Compound	System	Functional	Smallest angle subtended at tantalum by its chlorine and nitrogen neighbours [°]	Maximum Cl–Ta–N valence angle [°]	N–Ta–N valence angle [°]
gaseous TaCl4(Me-amd)⁻	doublet, anion of: tetrachloro(N,N'-dimethylacetamidinato)tantalum	ωB97X-D3(BJ)	87	150	60